Compound	Space group	Case	Functional	Remark	Result
TlInS₂-II	-	(112̄0) surface plane, 5.8 Å film	DFT-HSE06	-	E_vac − E_VBM 5.26 eV
orthorhombic La₂Ru₆InSi₃	Pmm2, #25	Lu_{La} (next to 2 In, 2 La, 12 Ru and 4 Si), 1 in 4	vdW-DF-C09	-	density of states N(E) averaged over approximately EF ± 0.4 eV 0.854 states/eV per atom
cubic Sc₄Ir₇Si₆	Im3̄m, #229	-	AM05	-	density of states N(E) averaged over approximately EF ± 0.4 eV 0.447 states/eV per atom
trigonal CdHgBe₂S₄	P3m1, #156	-	PBE+D3(BJ)	-	calculated minimum direct band gap 1.082 eV
MgCuP	Pnma	(100) surface, 9.7 Å film	PET-OMat-S (machine-learned potential)	-	E_surf 0.81 J m⁻²
orthorhombic ordered In₀.₅Ga₀.₅P	Pmn2₁, #31	(100) surface plane, 6.1 Å film	DFT (LDA)	doubtful: it includes the strain energy of another functional's geometry	E_surf 0.83 J m⁻²
cubic VNiSi	F4̄3m, #216	(110) surface plane, 9.6 Å film	DFT-PBEsol	doubtful	density of states N(E) averaged over approximately EF ± 0.2 eV 0.749 states/eV per atom
cubic Pb₃SiGe₄	P4̄3m, #215	-	PET-OMat-S (machine-learned potential)	-	cell volume per atom 30.3 Å^3/atom